Computed values

An O atom (bonded to 1 Ga and 2 Zn at 1.84 to 2.09 Å) in amorphous InGaZnO4 of low density (5.24 g/cm³) (defect-free, quenched sample 1) was studied in HSE06 on r2SCAN geometries (remark: such values missed their lab check; a learned potential made the glass), where its ¹⁷O quadrupole coupling C_Q (eQV_zz/h) equals 4.00 MHz.